Relaxed structures from a DFT study of interstitial Ru in MgZnSe2 (P-4m2)

They can include metastable forms and reference structures, such as a clean host or a free molecule. Learned potentials proposed many of the starting structures, and made any amorphous part.

A periodic cell (Mg12RuSe24Zn12, charge -2), relaxed in r2SCAN+rVV10:
49
Lattice="-4.0806 -8.1612 -5.8158 4.0806 -8.1612 5.8158 -8.1612 4.0806 5.8158" pbc="T T T"
Zn -6.145 -6.27 -2.901
Se -2.126 -12.107 -1.643
Se -6.132 -4.192 -1.617
Se -6.165 -8.23 -1.441
Se -2.052 -7.936 -1.34
Se -2.1 -3.919 -1.326
Mg -0.164 -12.245 -0.124
Mg -8.197 -4.273 -0.107
Mg -4.097 -8.171 0.054
Mg -0.03 -8.177 0.088
Mg -4.232 -4.06 0.083
Mg -0.024 -4.008 0.149
Se -7.584 -2.221 1.202
Se -0.265 -14.268 1.319
Se -4.117 -10.26 1.51
Se -0.04 -10.264 1.531
Se -8.177 -6.18 1.58
Se -4.123 -6.118 1.581
Se -0.007 -6.117 1.573
Se 0.044 -1.97 1.618
Se -4.049 -2.06 1.65
Zn -10.121 -4.525 2.1
Zn -6.167 -10.254 2.863
Zn -2.087 -10.247 2.907
Zn 1.98 -10.198 2.926
Zn -6.167 -6.153 2.928
Zn -2.048 -6.144 2.925
Zn -1.974 -2.085 2.944
Zn -10.148 -1.718 2.969
Zn 1.994 -6.047 3.052
Zn -6.104 -2.113 3.077
Se -6.208 -12.306 4.178
Se -6.187 -8.244 4.285
Se -2.108 -8.19 4.27
Se 1.951 -8.175 4.282
Se -2.05 -4.132 4.349
Se -6.132 -4.172 4.4
Se -6.186 -0.023 4.371
Mg -4.185 -8.327 5.848
Mg -0.079 -8.257 5.833
Mg 4.03 -8.214 5.783
Mg 0.078 -4.163 5.789
Mg -4.074 -4.17 5.882
Mg -4.14 -0.033 5.897
Ru -5.98 -10.649 6.538
Se -4.15 -6.249 7.346
Se -0.048 -6.205 7.339
Se -4.162 -2.109 7.355
Zn -2.09 -6.226 8.683

A periodic cell (Mg12RuSe24Zn12, charge -2, net moment 2 μB), relaxed in r2SCAN+rVV10:
49
Lattice="-4.0806 -8.1612 -5.8158 4.0806 -8.1612 5.8158 -8.1612 4.0806 5.8158" pbc="T T T"
Zn -6.239 -6.22 -2.854
Zn -2.05 -5.881 -2.864
Se -2.1 -12.109 -1.635
Se -6.171 -8.229 -1.458
Se -6.145 -4.149 -1.54
Se -2.049 -7.945 -1.4
Se -2.089 -3.958 -1.408
Mg -0.153 -12.257 -0.094
Mg -4.089 -8.161 0.012
Mg -8.183 -4.255 -0.003
Mg -0.02 -0.086 -0.008
Mg -8.197 -8.161 0.094
Mg -0.031 -8.163 0.051
Mg -4.164 -4.097 0.071
Mg -0.044 -4.045 0.129
Se -0.344 -14.274 1.37
Se -7.713 -2.149 1.391
Se -4.084 -10.244 1.477
Se -0.057 -10.247 1.511
Se -8.137 -6.188 1.629
Se -4.087 -6.142 1.579
Se 0.007 -6.136 1.578
Se -4.042 -2.075 1.609
Se -0.002 -2.024 1.607
Zn -10.176 -4.573 2.001
Zn -6.158 -10.243 2.779
Zn -2.086 -10.25 2.911
Zn 1.942 -10.176 2.917
Zn -2.03 -6.149 2.931
Zn -1.993 -2.119 2.944
Zn -6.12 -6.199 2.951
Zn 2.01 -6.041 3.055
Zn -6.001 -2.068 3.094
Se -6.151 -12.27 4.134
Se -6.158 -8.303 4.319
Se -2.087 -8.203 4.285
Se 1.988 -8.172 4.295
Se -6.12 -4.162 4.38
Se -2.049 -4.152 4.371
Se -6.167 0.008 4.394
Mg -0.05 -8.243 5.833
Mg 0.092 -4.163 5.782
Mg -4.139 -8.288 5.867
Mg -4.084 -4.16 5.879
Ru -6.058 -10.609 6.444
Se -0.08 -6.195 7.334
Se -4.173 -2.094 7.338
Se -4.189 -6.222 7.351
Zn -2.126 -6.211 8.678

A periodic cell (Mg12RuSe24Zn12, charge +1, net moment 1 μB), relaxed in r2SCAN+rVV10:
49
Lattice="-4.0806 -8.1612 -5.8158 4.0806 -8.1612 5.8158 -8.1612 4.0806 5.8158" pbc="T T T"
Zn -6.162 -6.163 -2.968
Zn -2.034 -6.155 -2.88
Zn -1.994 -10.202 -2.829
Se -6.217 -8.261 -1.551
Se -6.1 -4.122 -1.592
Se -2.048 -12.253 -1.494
Se -2.016 -8.165 -1.473
Se -1.946 -4.121 -1.52
Mg -4.047 -4.161 -0.106
Mg -0.002 -12.272 0.039
Mg -4.114 -8.229 -0.022
Mg -12.187 -4.089 -0.017
Mg -8.097 -4.106 -0.021
Mg -8.08 -8.062 0.225
Se -4.053 -2.066 1.325
Se -4.074 -10.22 1.535
Se 0.066 -10.205 1.518
Se -4.108 -6.152 1.468
Se -8.177 -2.072 1.503
Se 0.122 -2.073 1.48
Se 0.014 -14.332 1.554
Se 0.001 -6.112 1.582
Se -8.089 -6.022 1.657
Zn -6.129 -2.067 2.703
Zn -1.952 -2.075 2.658
Zn -1.997 -10.215 2.859
Zn -2.108 -6.126 2.861
Zn 2.05 -6.121 2.937
Zn -6.06 -10.211 2.971
Zn -6.013 -6.093 2.982
Se -2.049 -8.164 4.236
Se -6.06 -12.295 4.295
Se -6.112 -8.153 4.33
Se 2.107 -8.18 4.269
Se -2.152 -4.023 4.269
Ru -4.041 -2.058 4.26
Se -5.924 -0.112 4.334
Se -5.956 -4.001 4.365
Mg 0.02 -8.137 5.696
Mg -4.047 -8.186 5.802
Mg -8.103 -4.046 5.85
Mg -0.048 -4.047 5.789
Mg -8.056 -0.074 5.803
Mg -4.017 -4.198 6.051
Se 0.008 -6.137 7.257
Se -4.036 -2.044 7.41
Se -3.997 -6.255 7.455
Zn -6.091 -6.161 8.75
Zn -1.906 -6.189 8.756

A periodic cell (Mg12RuSe24Zn12, charge +2), relaxed in r2SCAN+rVV10:
49
Lattice="-4.0806 -8.1612 -5.8158 4.0806 -8.1612 5.8158 -8.1612 4.0806 5.8158" pbc="T T T"
Mg -4.075 -8.186 -5.778
Zn -6.318 -6.129 -3.045
Zn -2.107 -10.249 -2.933
Se -2.03 -12.263 -1.527
Se -5.98 -8.068 -1.479
Se -2.162 -8.084 -1.55
Ru -4.074 -6.128 -1.494
Se -5.958 -4.189 -1.497
Se -2.167 -4.172 -1.542
Mg -8.151 -8.135 0.021
Mg -8.113 -4.142 -0.024
Mg -0.039 -4.134 -0.016
Mg -4.041 -8.431 0.176
Mg -4.037 -3.862 0.197
Se -4.085 -6.153 1.306
Se -8.019 -2.042 1.433
Se 0.004 -10.177 1.459
Se -8.213 -6.112 1.546
Se 0.047 -6.144 1.499
Se -0.025 -2.082 1.5
Se 0.011 -14.27 1.616
Se -4.054 -10.416 1.632
Se -4.035 -1.865 1.635
Zn -9.985 -2.051 2.746
Zn -6.16 -6.143 2.845
Zn -1.998 -6.143 2.805
Zn -6.145 -10.253 2.932
Zn -1.949 -10.248 2.881
Zn 1.988 -10.168 2.871
Zn -1.966 -2.033 2.942
Zn -6.087 -2.015 2.974
Se -6.102 -8.171 4.238
Se -2.052 -8.181 4.205
Se -6.124 -4.114 4.23
Se -2.093 -4.118 4.233
Se -6.112 -12.252 4.342
Se 2.066 -8.163 4.293
Se -6.132 0.011 4.331
Mg -0.018 -8.135 5.738
Mg -0.036 -4.147 5.738
Mg -8.132 -8.137 5.79
Mg -4.065 -8.127 5.761
Mg -4.112 -4.118 5.813
Mg -8.17 -4.047 5.752
Se -0.131 -6.14 7.312
Se -4.038 -2.055 7.299
Se -4.122 -6.153 7.364
Zn -6.063 -2.051 8.691
Zn -2.13 -6.119 8.781

A periodic cell (Mg12RuSe24Zn12, charge +1, net moment 1 μB), relaxed in r2SCAN+rVV10:
49
Lattice="-4.0806 -8.1612 -5.8158 4.0806 -8.1612 5.8158 -8.1612 4.0806 5.8158" pbc="T T T"
Mg -4.121 -8.119 -5.689
Zn -2.047 -6.08 -2.855
Zn -6.146 -6.018 -2.867
Se -1.891 -12.241 -1.6
Se -6.128 -8.125 -1.576
Se -2.044 -8.15 -1.51
Se -6.11 -4.031 -1.465
Se -1.985 -4.012 -1.527
Mg -8.059 -8.205 0.049
Mg -4.116 -8.179 -0.027
Mg 0.022 -4.057 0.034
Mg -4.025 -4.036 -0.004
Mg -8.083 -4.021 0.126
Se -4.146 -10.286 1.513
Se -8.109 -6.139 1.524
Se -4.043 -6.12 1.481
Se 0.083 -6.114 1.52
Se -4.08 -1.976 1.507
Se -0.017 -14.215 1.59
Se 0.027 -10.152 1.56
Se 0.037 -2.036 1.565
Se -8.167 -1.937 1.572
Zn -1.991 -6.124 2.841
Zn -2.042 -10.226 2.915
Zn -10.139 -6.08 2.901
Zn -6.067 -6.088 2.864
Zn -6.106 -2.002 2.88
Zn -2.037 -2.003 2.871
Zn -6.063 -10.096 3.173
Se -2.048 -8.141 4.241
Se -6.157 -4.053 4.231
Se -2.016 -4.073 4.221
Se 2.043 -8.112 4.373
Se -6.047 -8.042 4.375
Se -6.056 -0.043 4.382
Se -6.099 -12.189 4.518
Mg 0.12 -4.06 5.615
Mg -4.12 -4.071 5.654
Mg -0.061 -8.082 5.816
Mg -8.157 -4.065 5.812
Mg -8.115 -8.115 5.872
Mg -3.982 -8.057 5.875
Se -0.068 -5.972 7.348
Se -3.943 -5.967 7.406
Ru -1.997 -4.055 7.426
Se -3.93 -2.146 7.377
Zn -6.05 -2.092 8.725
Zn -6.085 -6.02 8.768
Zn -1.976 -6.143 9.011

A periodic cell (Mg12RuSe24Zn12, net moment 2 μB), relaxed in r2SCAN+rVV10:
49
Lattice="-4.0806 -8.1612 -5.8158 4.0806 -8.1612 5.8158 -8.1612 4.0806 5.8158" pbc="T T T"
Zn -2.05 -10.215 -2.882
Zn -2.092 -6.158 -2.905
Zn -6.169 -6.139 -2.946
Se -6.157 -4.104 -1.569
Se -2.069 -12.273 -1.543
Se -6.167 -8.158 -1.549
Se -2.068 -8.181 -1.513
Se -2.055 -4.125 -1.533
Mg -4.118 -4.136 -0.05
Mg -0.032 -12.271 -0.008
Mg -4.133 -8.186 -0.021
Mg -0.011 -8.185 0.002
Mg -8.174 -4.108 -0.027
Mg -8.158 -8.084 0.068
Se -4.112 -2.059 1.372
Se -0.032 -14.314 1.511
Se -4.117 -10.225 1.497
Se -0.023 -10.234 1.515
Se -4.122 -6.149 1.5
Se -0.029 -6.141 1.516
Se -8.225 -2.073 1.506
Se 0.03 -2.059 1.484
Se -8.166 -6.081 1.579
Zn -6.22 -2.066 2.815
Zn -1.992 -2.064 2.768
Zn -6.144 -10.221 2.889
Zn -2.076 -10.227 2.872
Zn 1.997 -10.244 2.917
Zn -2.087 -6.153 2.875
Zn -6.107 -6.143 2.938
Se -2.083 -8.191 4.249
Ru -4.094 -2.08 4.18
Se -6.135 -12.26 4.273
Se -6.148 -8.198 4.289
Se 2.029 -8.177 4.25
Se -6.11 -4.125 4.324
Se -2.095 -4.133 4.27
Se -6.1 -0.002 4.31
Mg -0.029 -8.151 5.747
Mg -4.099 -8.193 5.794
Mg -0.049 -4.093 5.778
Mg -8.164 -0.042 5.791
Mg -4.082 -4.209 5.897
Se -0.033 -6.136 7.297
Se -4.093 -2.061 7.302
Se -4.098 -6.217 7.394
Zn -2.026 -6.149 8.729
Zn -6.136 -2.057 8.682
Mg -4.101 -4.091 11.596

A periodic cell (Mg12RuSe24Zn12, net moment 2 μB), relaxed in r2SCAN+rVV10:
49
Lattice="-4.0806 -8.1612 -5.8158 4.0806 -8.1612 5.8158 -8.1612 4.0806 5.8158" pbc="T T T"
Zn -2.045 -10.123 -2.912
Zn -6.161 -6.152 -2.897
Zn -2.071 -6.106 -2.905
Se -2.048 -12.383 -1.462
Se -6.177 -8.174 -1.509
Se -2.038 -8.115 -1.503
Se -6.141 -4.13 -1.5
Se -2.08 -4.093 -1.512
Mg -0.012 -12.116 0.03
Mg -4.109 -8.209 -0.041
Mg -0.009 -8.061 0.024
Mg -8.193 -4.089 0.013
Mg -4.099 -4.12 0.031
Mg -0.043 -3.969 0.008
Se -0.03 -1.692 1.169
Se -0.034 -14.155 1.548
Se -4.067 -10.232 1.494
Se -0.037 -10.107 1.549
Se -4.122 -6.186 1.526
Se -8.203 -2.058 1.542
Se -8.168 -6.114 1.558
Se -0.059 -6.037 1.607
Se -4.136 -2.083 1.554
Ru -0.01 -3.426 2.784
Zn -2.068 -10.273 2.931
Zn -6.094 -10.185 2.859
Zn 2.011 -10.248 2.911
Zn -6.136 -6.12 2.93
Zn -6.168 -2.048 2.926
Zn -2.098 -2.015 2.89
Zn -2.145 -6.283 2.956
Se -6.097 -12.212 4.227
Se -2.085 -8.274 4.345
Se -6.158 -8.172 4.29
Se 1.968 -8.201 4.261
Se -2.077 -4.249 4.34
Se -6.134 -4.078 4.317
Se -6.167 -0.021 4.309
Mg -8.18 -11.878 5.605
Mg -4.136 -8.188 5.838
Mg -0.025 -8.201 5.849
Mg -4.105 -4.087 5.85
Mg -4.134 0.02 5.835
Mg -0.028 -4.154 5.851
Se -4.089 -2.038 7.338
Se -0.042 -6.179 7.382
Se -4.12 -6.141 7.35
Zn -2.093 -6.153 8.743
Zn -6.112 -2.12 8.716

A periodic cell (Mg24RuSe48Zn24, charge +2), relaxed in r2SCAN+rVV10:
97
Lattice="0 8.1612 11.6317 8.1612 -12.2419 0 8.1612 12.2419 0" pbc="T T T"
Mg 4.061 -4.057 0.002
Mg 8.165 -4.112 0
Mg 12.252 -4.108 -0.001
Mg 8.219 -0.005 0.003
Mg 12.195 -0.006 0.004
Mg 8.167 4.095 0.01
Mg 12.247 4.091 0.011
Mg 8.195 8.188 0.002
Se 8.273 -10.327 1.536
Se 8.169 -6.166 1.524
Se 8.148 -2.054 1.512
Se 12.267 -2.053 1.516
Se 3.99 -1.915 1.53
Ru 2.045 0.001 1.502
Se 3.991 1.911 1.531
Se 8.148 2.037 1.522
Se 12.273 2.035 1.523
Se 4.091 6.075 1.52
Se 8.164 6.152 1.53
Se 12.252 6.15 1.528
Se 8.263 10.329 1.53
Zn 6.131 -6.127 2.902
Zn 10.213 -6.062 2.876
Zn 6.147 -2.001 2.931
Zn 10.206 -2.04 2.894
Zn 6.142 1.995 2.938
Zn 10.209 2.01 2.899
Zn 14.28 1.992 2.939
Zn 10.208 6.044 2.881
Zn 6.122 6.116 2.905
Zn 6.108 10.242 2.936
Zn 2.06 2.268 3.054
Zn 10.209 9.981 3.053
Se 2.047 0.003 4.168
Se 6.117 -4.067 4.262
Se 10.208 -4.064 4.282
Se 6.154 -0.007 4.321
Se 10.206 -0.019 4.286
Se 14.254 -0.008 4.327
Se 10.211 4.035 4.274
Se 6.092 4.06 4.267
Se 14.332 4.06 4.265
Se 6.135 8.176 4.265
Se 2.056 4.204 4.383
Se 10.206 8.035 4.366
Mg 8.164 -4.074 5.801
Mg 4.101 0.021 5.789
Mg 8.159 4.035 5.779
Mg 12.264 4.034 5.779
Mg 4.087 8.165 5.804
Mg 8.149 12.267 5.788
Mg 8.204 -0.026 5.861
Mg 12.202 -0.027 5.863
Mg 4.122 4.11 5.889
Mg 16.307 4.111 5.882
Mg 8.126 8.141 5.852
Mg 12.286 8.14 5.852
Se 4.086 2.028 7.345
Se 8.174 6.068 7.311
Se 12.245 6.067 7.311
Se 8.193 10.232 7.294
Se 12.219 10.229 7.299
Se 8.172 14.273 7.342
Se 8.19 -6.077 7.391
Se 8.192 -2.074 7.386
Se 8.157 2.031 7.351
Se 12.261 2.031 7.353
Se 4.073 6.165 7.395
Se 4.06 10.165 7.387
Zn 6.096 -1.991 8.675
Zn 6.128 2.025 8.746
Zn 10.208 2.067 8.704
Zn 6.159 6.069 8.699
Zn 10.209 6.092 8.706
Zn 14.263 6.073 8.693
Zn 10.204 10.204 8.724
Zn 6.156 10.25 8.672
Zn 10.208 14.249 8.723
Zn 6.131 14.272 8.746
Zn 10.206 -2.022 8.796
Zn 2.05 6.104 8.798
Se 6.278 8.166 9.997
Se 14.137 8.166 9.998
Se 6.135 -0.018 10.13
Se 10.209 0.022 10.11
Se 2.048 4.055 10.11
Se 6.108 4.076 10.13
Se 10.209 4.077 10.115
Se 10.208 8.149 10.066
Se 6.122 12.226 10.126
Se 10.208 12.229 10.119
Se 6.148 16.323 10.127
Se 2.046 8.16 10.348
Mg 4.322 8.157 11.48
Mg 16.09 8.165 11.483
Mg 8.192 -0.035 11.624
Mg 4.066 12.206 11.621

A periodic cell (Mg24RuSe48Zn24, net moment 2 μB), relaxed in r2SCAN+rVV10:
97
Lattice="0 8.1612 11.6317 8.1612 -12.2419 0 8.1612 12.2419 0" pbc="T T T"
Mg 8.159 -8.176 -0.001
Mg 4.082 -4.065 0.009
Mg 8.162 -4.082 0.01
Mg 12.238 -4.083 0.01
Mg 8.178 -0.002 0.012
Mg 12.226 -0.003 0.009
Mg 4.08 4.064 0.008
Mg 8.16 4.079 0.003
Mg 12.24 4.082 0
Mg 8.16 8.172 0.006
Se 8.125 -10.229 1.505
Se 8.16 -6.133 1.528
Se 4.118 -2.018 1.519
Se 8.169 -2.042 1.538
Se 12.237 -2.042 1.534
Se 4.113 2.016 1.518
Se 8.164 2.039 1.533
Se 12.235 2.041 1.525
Se 4.083 6.111 1.531
Se 8.158 6.124 1.528
Se 12.246 6.126 1.527
Se 8.13 10.223 1.512
Ru 2.04 0.004 1.557
Zn 6.122 -6.125 2.913
Zn 10.202 -6.106 2.901
Zn 6.134 -2.033 2.926
Zn 10.204 -2.042 2.918
Zn 6.128 2.028 2.921
Zn 10.202 2.031 2.907
Zn 14.274 2.027 2.908
Zn 6.121 6.118 2.914
Zn 10.202 6.1 2.895
Zn 6.115 10.209 2.917
Zn 2.029 2.101 2.978
Zn 10.203 10.142 2.977
Se 6.125 -4.084 4.295
Se 10.203 -4.08 4.299
Se 6.131 -0.001 4.31
Se 10.199 -0.003 4.294
Se 14.269 0 4.302
Se 2.035 4.108 4.3
Se 6.117 4.076 4.293
Se 10.201 4.067 4.281
Se 14.289 4.072 4.287
Se 10.201 8.129 4.293
Se 6.119 8.162 4.291
Se 10.195 12.243 4.388
Mg 8.161 -4.082 5.828
Mg 4.096 0.018 5.833
Mg 8.168 -0.006 5.83
Mg 12.232 -0.006 5.825
Mg 4.084 4.083 5.828
Mg 8.164 4.061 5.808
Mg 12.24 4.058 5.804
Mg 16.312 4.084 5.832
Mg 4.083 8.162 5.825
Mg 8.152 8.162 5.82
Mg 12.249 8.161 5.82
Mg 8.133 12.257 5.836
Se 8.172 6.103 7.324
Se 12.231 6.1 7.32
Se 8.165 10.209 7.333
Se 12.234 10.211 7.329
Se 8.168 -6.118 7.362
Se 8.168 -2.046 7.359
Se 8.161 2.035 7.352
Se 12.244 2.033 7.351
Se 4.083 2.052 7.358
Se 4.077 6.124 7.357
Se 4.077 10.197 7.356
Se 8.156 14.292 7.361
Zn 6.108 -2.026 8.702
Zn 6.122 2.042 8.733
Zn 10.203 2.035 8.732
Zn 6.137 6.097 8.705
Zn 10.203 6.113 8.721
Zn 14.265 6.096 8.703
Zn 6.131 10.214 8.707
Zn 10.201 10.201 8.72
Zn 6.118 14.282 8.739
Zn 10.202 14.285 8.736
Zn 10.204 -2.054 8.756
Zn 2.044 6.133 8.761
Se 6.119 -0.003 10.103
Se 10.204 0 10.116
Se 2.042 4.079 10.121
Se 6.124 4.08 10.113
Se 10.201 4.078 10.111
Se 14.277 4.081 10.114
Se 6.185 8.154 10.056
Se 10.202 8.157 10.101
Se 14.217 8.156 10.05
Se 6.119 12.237 10.108
Se 10.2 12.237 10.106
Se 2.047 8.162 10.171
Mg 4.204 8.161 11.572
Mg 16.205 8.155 11.557

A periodic cell (Mg24RuSe48Zn24, charge -2), relaxed in r2SCAN+rVV10:
97
Lattice="0 8.1612 11.6317 8.1612 -12.2419 0 8.1612 12.2419 0" pbc="T T T"
Mg 8.17 -8.094 0.017
Mg 12.27 4.176 0.025
Ru 6.198 -2.407 0.708
Se 8.656 -2.055 1.178
Se 3.752 -1.989 1.246
Se 8.162 -10.171 1.499
Se 8.172 -6.09 1.536
Se 12.288 -1.975 1.519
Se 4.099 2.119 1.493
Se 8.168 2.102 1.498
Se 12.261 2.087 1.498
Se 4.103 6.214 1.508
Se 8.184 6.199 1.51
Se 12.286 6.186 1.537
Se 8.18 10.258 1.511
Zn 6.18 -4.477 2.052
Zn 10.191 -6.07 2.867
Zn 2.043 2.108 2.866
Zn 10.224 2.111 2.873
Zn 6.134 2.195 2.878
Zn 6.143 6.239 2.88
Zn 10.268 6.175 2.864
Zn 10.212 10.218 2.941
Zn 6.154 10.292 2.853
Zn 10.249 -2.024 2.959
Zn 6.171 -1.67 2.958
Zn 14.29 2.181 2.965
Se 14.291 4.23 4.198
Se 10.226 -4.059 4.313
Se 2.048 0.06 4.266
Se 10.225 0.062 4.274
Se 14.304 0.061 4.256
Se 2.051 4.127 4.274
Se 10.221 4.134 4.275
Se 6.135 4.216 4.28
Se 10.221 8.191 4.305
Se 6.144 8.26 4.272
Se 6.142 -3.798 4.432
Se 6.132 0.273 4.387
Mg 8.089 -8.12 5.724
Mg 12.341 4.12 5.727
Mg 8.175 -4.043 5.835
Mg 4.061 0.066 5.816
Mg 8.204 0.066 5.813
Mg 12.277 0.06 5.775
Mg 4.084 4.145 5.79
Mg 8.186 4.158 5.791
Mg 4.11 8.228 5.801
Mg 8.177 8.24 5.798
Mg 12.266 8.204 5.833
Mg 8.163 12.321 5.78
Se 8.171 -6.105 7.324
Se 8.183 -1.969 7.329
Se 4.078 2.106 7.317
Se 8.2 2.11 7.307
Se 12.289 2.089 7.294
Se 12.25 6.141 7.321
Se 4.082 6.191 7.306
Se 8.182 6.204 7.306
Se 4.101 10.275 7.316
Se 8.176 10.286 7.313
Se 12.249 10.275 7.333
Se 8.168 14.347 7.308
Zn 6.136 -1.988 8.704
Zn 10.213 -1.957 8.7
Zn 6.144 2.059 8.666
Zn 10.259 2.094 8.659
Zn 2.045 6.174 8.696
Zn 6.133 6.187 8.675
Zn 10.216 6.195 8.707
Zn 14.288 6.168 8.693
Zn 6.141 10.292 8.702
Zn 10.22 10.295 8.706
Zn 10.194 14.348 8.688
Zn 6.143 14.359 8.703
Se 2.052 4.125 10.039
Se 6.128 4.134 9.957
Se 10.23 4.11 10.007
Se 2.044 8.251 10.039
Se 10.193 8.264 10.049
Se 6.137 0.051 10.09
Se 10.211 0.071 10.088
Se 14.293 4.138 10.109
Se 6.126 8.228 10.059
Se 14.283 8.211 10.089
Se 6.138 12.32 10.104
Se 10.23 12.319 10.1
Mg 8.168 4.008 11.526
Mg 8.189 -4.036 11.6
Mg 4.119 4.064 11.559
Mg 12.204 4.17 11.605
Mg 4.089 8.239 11.582
Mg 8.141 8.196 11.617
Mg 12.212 8.214 11.606
Mg 4.083 12.334 11.618
Mg 8.189 12.317 11.623
Mg 8.212 16.393 11.606

A periodic cell (Mg24RuSe48Zn24, charge -1, net moment 1 μB), relaxed in r2SCAN+rVV10:
97
Lattice="0 8.1612 11.6317 8.1612 -12.2419 0 8.1612 12.2419 0" pbc="T T T"
Mg 8.155 -8.158 0.03
Mg 12.259 4.108 0.04
Ru 6.189 -2.488 0.729
Se 8.555 -2.077 1.302
Se 3.787 -2.046 1.302
Se 8.148 -10.219 1.522
Se 12.297 -2.031 1.522
Se 12.255 2.035 1.522
Se 4.079 2.065 1.503
Se 8.154 2.055 1.516
Se 4.09 6.149 1.526
Se 8.17 6.138 1.523
Se 8.162 10.202 1.514
Se 8.163 -6.155 1.565
Se 12.278 6.129 1.553
Zn 6.167 -4.624 2.055
Zn 10.197 -6.126 2.901
Zn 2.029 2.055 2.881
Zn 6.112 2.142 2.883
Zn 10.214 2.055 2.884
Zn 10.239 6.12 2.882
Zn 6.133 6.167 2.897
Zn 6.153 10.226 2.903
Zn 10.325 -2.078 2.989
Zn 6.124 -1.778 3.031
Zn 14.282 2.139 2.992
Zn 10.151 10.166 2.96
Se 14.279 4.195 4.197
Se 10.223 -4.106 4.33
Se 2.05 0.004 4.275
Se 10.213 0.005 4.288
Se 14.295 0.005 4.276
Se 2.032 4.072 4.291
Se 6.117 4.149 4.297
Se 10.207 4.08 4.282
Se 10.207 8.141 4.312
Se 6.132 8.194 4.294
Se 6.127 -3.872 4.408
Se 6.119 0.201 4.379
Mg 12.323 4.075 5.739
Mg 16.23 4.078 5.74
Mg 8.169 -4.066 5.844
Mg 4.055 0.021 5.84
Mg 8.192 0.026 5.835
Mg 12.269 0.009 5.797
Mg 4.063 4.093 5.809
Mg 8.175 4.102 5.799
Mg 4.103 8.182 5.831
Mg 8.167 8.194 5.817
Mg 12.245 8.17 5.843
Mg 8.161 12.258 5.793
Se 8.15 -6.133 7.322
Se 12.266 2.044 7.31
Se 4.076 2.063 7.348
Se 8.175 2.071 7.342
Se 4.057 6.139 7.323
Se 12.245 6.105 7.32
Se 8.177 6.15 7.316
Se 4.086 10.227 7.344
Se 8.166 10.234 7.342
Se 8.152 14.29 7.311
Se 8.155 -2.009 7.351
Se 12.238 10.228 7.354
Zn 6.114 -2.028 8.739
Zn 10.191 -1.992 8.709
Zn 6.125 2.033 8.706
Zn 10.243 2.039 8.685
Zn 10.217 6.146 8.703
Zn 14.277 6.13 8.702
Zn 2.012 6.152 8.706
Zn 6.121 6.153 8.652
Zn 6.129 10.238 8.724
Zn 10.208 10.242 8.733
Zn 6.128 14.301 8.705
Zn 10.171 14.286 8.694
Se 1.996 4.084 10.034
Se 6.122 4.138 10.037
Se 10.25 4.074 10.029
Se 6.124 0.016 10.114
Se 10.195 0.024 10.11
Se 14.284 4.091 10.1
Se 2.008 8.207 10.06
Se 6.116 8.171 10.086
Se 10.2 8.197 10.072
Se 14.272 8.165 10.102
Se 6.124 12.268 10.111
Se 10.218 12.271 10.118
Mg 8.157 -4.078 11.622
Mg 8.244 3.933 11.572
Mg 4.007 3.976 11.566
Mg 12.235 4.099 11.62
Mg 4.052 8.204 11.58
Mg 8.153 8.172 11.62
Mg 12.219 8.171 11.626
Mg 4.075 12.278 11.626
Mg 8.171 12.259 11.63
Mg 8.169 16.327 11.618

A periodic cell (Mg24RuSe48Zn24, charge +1, net moment 1 μB), relaxed in r2SCAN+rVV10:
97
Lattice="0 8.1612 11.6317 8.1612 -12.2419 0 8.1612 12.2419 0" pbc="T T T"
Mg 8.152 -4.107 0.003
Mg 4.047 -4.028 0.009
Mg 8.213 -0.014 0.002
Mg 12.2 0.01 0.005
Mg 12.248 4.099 0.009
Se 8.254 -10.325 1.527
Se 8.16 -6.169 1.516
Se 8.115 -2.053 1.523
Se 12.191 -2.033 1.523
Se 3.991 -1.914 1.524
Ru 2.04 0.009 1.51
Se 8.213 2.029 1.521
Se 12.297 2.048 1.528
Se 4.202 2.085 1.509
Se 4.097 6.137 1.53
Se 8.152 6.094 1.532
Se 12.247 6.16 1.519
Se 8.053 10.162 1.512
Zn 6.123 -6.122 2.903
Zn 10.206 -6.086 2.877
Zn 6.094 -1.984 2.928
Zn 10.158 -2.043 2.917
Zn 10.247 2.018 2.903
Zn 14.318 1.984 2.934
Zn 6.217 2.066 2.943
Zn 2.186 2.223 2.933
Zn 6.123 6.117 2.923
Zn 10.203 6.072 2.879
Zn 10.072 10.032 2.943
Zn 6.031 10.178 2.937
Se 2.041 0.001 4.179
Se 6.103 -4.06 4.264
Se 10.184 -4.082 4.291
Se 6.156 0.028 4.308
Se 10.194 -0.01 4.293
Se 14.244 -0.032 4.311
Se 2.069 4.148 4.326
Se 6.132 4.093 4.317
Se 10.219 4.055 4.274
Se 14.327 4.063 4.267
Se 6.097 8.149 4.312
Se 10.183 8.09 4.311
Mg 8.142 -4.07 5.815
Mg 4.089 0.021 5.768
Mg 12.266 4.048 5.782
Mg 0.006 4.107 5.846
Mg 8.189 4.055 5.814
Mg 8.13 8.149 5.839
Mg 4.052 8.156 5.835
Mg 12.25 8.161 5.822
Mg 8.15 12.269 5.764
Mg 8.185 -0.021 5.858
Mg 12.205 -0.032 5.85
Mg 4.111 4.104 5.87
Se 4.076 2.029 7.341
Se 12.244 2.03 7.333
Se 8.174 6.096 7.332
Se 12.236 6.092 7.301
Se 8.191 10.237 7.293
Se 12.232 10.234 7.299
Se 8.181 14.282 7.321
Se 8.189 -6.092 7.379
Se 8.188 -2.064 7.394
Se 8.157 2.031 7.36
Se 4.049 6.142 7.405
Se 4.055 10.171 7.396
Zn 6.1 -2.009 8.695
Zn 6.115 2.031 8.741
Zn 10.206 2.054 8.716
Zn 6.14 6.081 8.704
Zn 10.211 6.107 8.714
Zn 14.261 6.079 8.685
Zn 6.156 10.234 8.677
Zn 10.209 10.219 8.706
Zn 6.13 14.279 8.695
Zn 10.206 14.272 8.727
Zn 10.202 -2.037 8.82
Zn 2.035 6.122 8.825
Se 14.168 8.15 10.02
Se 6.243 8.168 10.024
Se 6.133 -0.011 10.124
Se 10.226 0.025 10.127
Se 6.095 4.078 10.128
Se 10.193 4.081 10.11
Se 14.268 4.065 10.089
Se 10.208 8.168 10.067
Se 6.156 12.248 10.081
Se 10.216 12.24 10.11
Se 10.179 16.296 10.129
Se 2.04 8.162 10.342
Mg 8.19 -0.056 11.63
Mg 12.234 4.091 11.627
Mg 16.106 8.082 11.563
Mg 4.3 8.243 11.562
Mg 8.175 12.226 11.626
Mg 4.127 12.294 11.605
Mg 8.126 16.268 11.62
